First-principles data

crystal & space group & functional & theoretical minimum direct energy gap [eV] \\
\hline
ordered Hf$_{0.5}$Zr$_{0.5}$SiO$_{4}$ & I-4 & HSE06@PBE & 6.719 \\